Computed values

| crystal | space group | system | functional | one-dimensional root-mean-square displacement of aluminum at 298 K from r2SCAN [Å] |
|---|---|---|---|---|
| CaCu2Al | P63/mmc | element: Al | r2SCAN, harmonic | 0.099 |